Calculated properties

When oxygen vacancy with incorporated sulfur near the interface between amorphous HfO₂ and the amorphous In₂O₃ beneath it (2.4 Å deep in a-In₂O₃, measured from interface 1) is calculated with HISS (remark: one site in one model; the glass itself may hold the carrier; the passivant doesn't stay bonded at the defect; a nearby site is lower; a lower state of another sort isn't counted; includes a wider rearrangement of the stack; the same calculation in HSE06 missed its lab check), the Fermi level above the amorphous In₂O₃ VBM at which charge states +6 and +4 have equal formation energy is 2.69 eV.